Simulation summary

At the DFT-r2SCAN level, CaAg4O3 (space group P-3m1) (remark: the magnetic order is undecided) shows a magnetization M of 0.0 μB per atom.
At the DFT-r2SCAN level, Li5Cu14Au4As2Cl3 (space group P4/mmm) shows a theoretical density of 8.06 g/cc, an energy relative to the most stable decomposition products of 18 meV atom⁻¹, a cohesive energy (E_coh) of 3.60 eV per atom and a density of states at the Fermi level of 0.25 per eV per atom.